Computed values

bare AlN(11-20) surface, reaction Ga (adatom) + Al (top layer) → Ga (top layer) + Al (adatom) (incorporation of an adatom), surface supercell of 1.07 nm²; rev-vdW-DF2//r2SCAN+rVV10 (remark: not checked against measurements; includes a rearrangement of the surface); incorporation energy (negative if favourable) 1.73 eV
gaseous SnOI, name: iodooxotin; CCSD(T)//ωB97X-D3(BJ) (remark: not checked against measurements); IP_vert 9.50 eV; adiabatic IE with rearrangement upon ionization 7.47 eV; EA_ad 3.50 eV
CuI(110), reaction Cu* + I* + HNMe2(g) → Cu(NMe2)* + HI(g) at a top Cu atom (originally bonded to 3 I), cell area 1.52 nm²; ωB97M-V//r2SCAN+rVV10 (remark: not checked against measurements; includes a rearrangement of the surface); ligand-uptake reaction energy 1.99 eV
non-crystalline In-Zn oxide of metal composition In:Zn = 1:2, Zn atom (bonded to 4 O at 1.93 to 2.10 Å), defect-free, melt-quenched sample 2; HSE06 on r2SCAN geometries (remark: such values missed their lab check; a learned potential made the glass; the sign means little, as η is near 1); QCC C_Q for Zn-67 18.6 MHz
the gas-phase dissociative ionization e⁻ + Ir(CNMe) → Ir⁺ + CNMe + 2 e⁻, CNMe: methyl isocyanide; r2SCAN-D4//ωB97X-D3(BJ) (remark: not checked against measurements; a ground state's spin is unsure); thermochemical threshold Eth(0 K) 11.95 eV
amorphous Ga2O3, O atom (bonded to 3 Ga; to 4 Ga without the defect; 2.19 Å from the defect) at an O vacancy (charge +2; the missing O was bonded to 3 Ga; nearest metals Ga at 2.1 Å, Ga at 2.4 Å, Ga at 3.0 Å, Ga at 3.2 Å and Ga at 3.5 Å); r2SCAN (remark: such values missed their lab check; a learned potential made the glass; the structure isn't a minimum in HSE06; includes a lasting rearrangement of the glass); C_Q(¹⁷O) 6.90 MHz; ηQ 0.50
wurtzite aluminum nitride, As incorporated on the Al sublattice (AsAl), charge +1, spin 1/2, about Cs symmetry, nucleus: Al with 4 N at 1.88 to 1.90 Å, 4.68 Å from the atom with the most spin, mean of 2 alike; r2SCAN on HSE06 geometries (remark: this charge is never the stable one); ²⁷Al CQ 1.90 MHz; Voronoi spin population of the atom 0.002 electrons
isolated system of one neutral fluorine atom and one neutral gallium atom, state: lowest found, energy reference: free atoms; scalar-relativistic r2SCAN (remark: not checked against measurements); potential energy of interaction with the atoms 0.15 Å apart 9412.9 eV; potential energy of interaction with the atoms 0.2 Å apart 5362.5 eV; potential energy of interaction with the atoms 0.25 Å apart 3397.4 eV; potential energy of interaction with the atoms 0.3 Å apart 2279.3 eV; potential energy of interaction with the atoms 0.35 Å apart 1534.3 eV; potential energy of interaction with the atoms 0.4 Å apart 1057.6 eV
rutile TiO2 supercell (16 formula units) containing 2 interstitial H plus 1 Ca substituting for Ti, minimum-energy configuration among those examined, symmetry P1, at zero applied stress; HSE06 on r2SCAN+rVV10 geometries (remark: not checked against measurements; the rutile cell can't hold a distortion that may lower it); calculated energy band gap 3.58 eV
aluminum in Fm-3m, #225, vacancy-mediated Al self-diffusion jump, jump distance 2.83 Å, fractional displacement (0, 0.5, 0.5); RPBE (remark: not checked against measurements); migration energy Em 0.58 eV
amorphous In-Zn oxide (In:Zn = 1:3), H atom (neighbours Zn at 1.74 Å (which has 3 O), Zn at 1.85 Å (4 O), In at 2.13 Å (6 O); nearest O at 2.18 and 2.34 Å) with the most spin in its sphere at interstitial H (charge 0; as H on metal; nearest metals Zn at 1.7 Å, Zn at 1.9 Å, In at 2.1 Å, In at 2.7 Å and Zn at 3.1 Å); LAK on r2SCAN geometries (remark: a learned potential made the glass; the structure isn't a minimum in HSE06; this form is never the stable one in HSE06); ¹H isotropic hyperfine coupling constant 648 MHz; weakest principal hyperfine coupling to the hydrogen-1 nucleus 644 MHz; A_mid(¹H) (hyperfine principal value of intermediate magnitude) 649 MHz; ¹H HFCC (largest-magnitude principal component) 651 MHz
silanol-terminated α-quartz SiO2(0001) slab (geminal SiOH: 9.7 nm⁻²), Cl atom (bonded to Mo; one of 4 alike) of intact adsorbed MoOCl4, adsorption density 0.70 nm⁻²; r2SCAN on r2SCAN+rVV10 geometries; ground-state Bader charge of Cl -0.45 e; Bader charge on Cl in the core-hole state, including the charge of the hole 0.10 e; change in adsorbate Bader electron population from the ground state to the core-hole state (overestimates electron transfer) 0.08; range (max − min) of Cl 2p3/2 shifts over like atoms in the initial-state approximation 0.13 eV
thiophene adsorbed on bare β-Mo2N(001), coverage 0.69 per nm², intact; rev-vdW-DF2 (remark: the same calculation in r2SCAN+rVV10 missed its lab check; the surface is metastable, as it has a lower form); energy of adsorption, negative when adsorption is favorable -2.62 eV
Cl-loss channel forming MoFCl3⁻ in DEA to gaseous MoFCl4; B2GP-PLYP-D3(BJ)//ωB97X-D3(BJ) (remark: not checked against measurements); thermochemical threshold Eth(0 K) -0.35 eV
gaseous ZnBrI⁺, doublet, cation of: bromoiodozinc; ωB97X-D3(BJ); ZPE correction 0.040 eV
gas-phase ligand exchange RhCp(CO)2 + AlH3 → RhH(CO)2 + AlH2Cp; PW6B95-D3(BJ)//ωB97X-D3(BJ) (remark: not checked against measurements; the saddle lies below the separated products; part of the path wasn't followed, so the barrier may be higher); enthalpy of activation at 298 K (singlet pathway, from separated reactants) 1.1 kJ/mol
HF on clean W(110), non-dissociative adsorption, θ = 0.88 nm⁻²; RPA@PBEsol//r2SCAN+rVV10 (remark: not checked against measurements; at best metastable, as a reacted form is lower in r2SCAN+rVV10); energy of adsorption, negative when adsorption is favorable -0.13 eV
organosilicate glass (SiCOH) with CH2 as a quarter of its bridges (modelled as Si32C16O48H32), reaction Si-C + H2 → Si-H + H-C of one molecule with one Si-C bond, at one 1.86 Å bond picked for a low transition state, with the attacked Si bonded to 1 O and 3 C, and the leaving C to 2 H and 2 Si at angles of 99°, 107° and 132° to the bond; r2SCAN+rVV10 (remark: this method missed its lab check on reaction energies; the glass is a bond-switching model); ΔG of reaction at 25 °C, 1 bar per gas 0.96 eV; ΔG of reaction at 400 °C, 1 bar per gas 1.44 eV; ΔG of reaction at 900 °C, 1 bar per gas 2.10 eV
tetragonal barium titanate in P4mm, #99, W incorporated on the Ti sublattice (WTi); HSE06 (remark: the perfect host is probably unstable at 0 K); PL FWHM (300 K, hole capture, initial charge +1) 0.66 eV
alpha-Al2O3 in R-3c, Mn on Al's site, charge +1, 3 unpaired electrons, no free-carrier scattering, 1e20 defects/cm³; r2SCAN + T-matrix and Boltzmann transport (remark: this method missed its lab check on dopants that give free carriers; the defect's scattering is probably a little low; leaves out scattering by the defect's spin or reorientation); lattice thermal conductivity perpendicular to the c axis at room temperature 35.8 W/(m·K); phonon thermal conductivity parallel to the c-axis at room temperature 37.3 W/(m·K)
dissociation of adsorbed CH2NH2 into adsorbed CH2NH and H on Ir(111); RPBE//rev-vdW-DF2; activation energy from the adsorbed reactant 1.33 eV
Sc at the Σ5 (210)[001] symmetric tilt grain boundary in fcc Cu, one solute atom per 0.86 nm²; r2SCAN (remark: only its sign was checked against measurements); change in Griffith work of interfacial separation per solute atom (Rice-Wang, negative if embrittling), solute at the energetically preferred site on either fracture surface 0.19 eV; work of separation with solute minus that without, per area (solute at the most stable site of either fracture surface) 0.04 J m-2
ZB gallium arsenide, Bi incorporated on the As sublattice (BiAs), 1 × 10²⁰ neutral defects per cubic centimeter; HSE06 (partly with r2SCAN force constants) + T-matrix and Boltzmann transport (remark: the same calculation in r2SCAN missed its lab check); mean phonon scattering rate at 0.5 THz due solely to defect-induced IFC changes 0.0038 ns⁻¹; mean phonon scattering rate at 1 THz due solely to defect-induced IFC changes 0.077 ns⁻¹; mean phonon scattering rate at 1.5 THz due solely to defect-induced IFC changes 0.76 ns⁻¹; mean phonon scattering rate at 2 THz due solely to defect-induced IFC changes 17 ns⁻¹; mean phonon scattering rate at 3 THz due solely to defect-induced IFC changes 21 ns⁻¹; mean phonon scattering rate at 4 THz due solely to defect-induced IFC changes 0.49 ns⁻¹
attack of aqueous HF2⁻ that breaks the Si–Si bond of the Si cluster model SiH3-SiH3, 3 extra explicit H2O, [etchant] = 1 M, associative pathway; ωB97M-V/SMD//B3LYP-D4 (remark: this method missed its lab check; no saddle was found, so a constrained structure stands in for it; in ωB97M-V/SMD it lies below a neighboring minimum, so is no barrier from that side); Gibbs free energy of TS2 (Si–Si bond cleavage) relative to the separated reactants at 25 °C 88.5 kJ/mol